Computed values

We ran r²SCAN on ScInSi2O7 (space group No. 74) ((001) biaxial strain, ε = -1%) and found that its mean atomic volume is 9.2 Å³/atom.
We ran LDA on In2Pd6B (indium palladium boride) (space group No. 225) and found that its density of states N(E) averaged over approximately E_F ± 0.2 eV is 0.388 states/eV per atom.
When MoTa2Nb4 intermetallic (space group No. 12) is calculated with MS0, the density of states N(E) averaged over approximately E_F ± 0.2 eV is 1.127 states/eV per atom.
When TiMoPt4Ag2 (space group P-4m2) is calculated with r²SCAN, the density of states N(E) averaged over approximately E_F ± 0.2 eV is 0.482 states/eV per atom, the spin polarization near the Fermi level is 65.49 % and the highest spin moment of any atom is 2.488 μ_B.
When InAl3N3Sb (space group No. 8) is calculated with LDA (remark: doubtful: it includes the strain energy of another functional's geometry), the ΔE_f is -0.84 eV per atom.
When MgZn2Se2Te (space group No. 156) is calculated with HSE06, the computed bandgap is 1.37 eV.
We ran B1WC on BeTiIrAl intermetallic (space group No. 216) and found that its lowest ω_opt(Γ) (< 0 if imaginary) is 202.3 cm⁻¹.
When a 2D sheet of VOCl (under an in-plane biaxial strain of +2.4%) is calculated with r²SCAN, the E_vac − E_CBM is 5.64 eV.